compound	space group	case	method	remark	γ_surf [J/m^2]
ZrTaC2	P63/mmc	(10-11) surface	r2SCAN	-	2.65
NaLa3Ga4(001) slab	Pmmn, No. 59	-	r²SCAN+rVV10	-	0.33
AcSCl(110) slab	F-43m, No. 216	alternate slab termination	r²SCAN+rVV10	-	0.62
Cu2CdSiSe4(001) slab	I-42m, No. 121	-	r2SCAN	may be polar	1.06
Mo8Pd4CN5(0001) slab	P-6m2, No. 187	-	r2SCAN	-	1.43
La3CoC4(310) slab	C2/m, No. 12	spin-restricted	r²SCAN+rVV10	-	1.29
Al16Ti7OsO40	Pmm2	(101) surface	r2SCAN	-	1.07
HfN(10-10) slab	P6_3/mmc, No. 194	-	r2SCAN	-	2.15